* InGaS2 in P-6m2, hexagonal, with the lattice vectors of InGaSe2: HSE06@PBE calculated smallest direct gap 1.201 eV
* BaBrI in F-43m, cubic, under an applied pressure of 8 GPa: MACE-MPA-0+D3(BJ) (machine-learned potential) lowest q = 0 optical phonon frequency ν_opt (minus sign if imaginary) 123.6 cm⁻¹
* In2GaAl3P6 in P3m1, trigonal: PET-OMat-S (machine-learned potential) enthalpy of formation -0.43 eV/atom
* CaZn3O4 in R3m, -1.2% uniaxial strain along [11-20]: DFT (PBEsol) electron effective mass 0.21 m0
* FeCd13 in C2/m, monoclinic, under uniaxial strain of +1.5% in the [010] direction: DFT (PBEsol) (remark: doubtful) total magnetic moment per atom 0.14 μB per atom
* SnVGe2 in Pmm2, orthorhombic: DFT (PBE) V/N 23.6 Å3/atom
* CdAs2O6 in P-31m: DFT (PBEsol) lowest q = 0 optical phonon frequency ν_opt (minus sign if imaginary) 133.5 cm⁻¹, relative permittivity ε_r (electronic contribution, averaged over directions) 4.181, mean long-wavelength refractive index 2.045, Δn (n_e − n_o) -0.161
* SnBr4 in P21/c, monoclinic, [010]–[001] shear strain: +2.25%: LAK electron effective mass 0.67 m0
* Ta3VS10 in Pm, at 5 GPa: DFT (PBEsol) calculated bandgap 0.00 eV
* cubic SrZrO3 in Pm-3m, cubic, under an applied pressure of 7.5 GPa: DFT (PBEsol) electron effective mass 0.46 m0
* CoZn2Sb2O8 in C2/c: PBE+U enthalpy of formation -1.76 eV/atom
* Pb3SiGe4 in P3m1, trigonal, under uniaxial strain of +0.75% in the [1-100] direction: DFT (PBEsol) lattice parameter a 4.339 Å, length of lattice vector c 14.20 Å, D_calc 6.779 g cm⁻³, average distance from each atom to its closest neighbor 2.571 Å, shortest Ge–X distance (X in the first shell) 2.445 Å, maximum distance from Ge to its first-shell neighbors 2.695 Å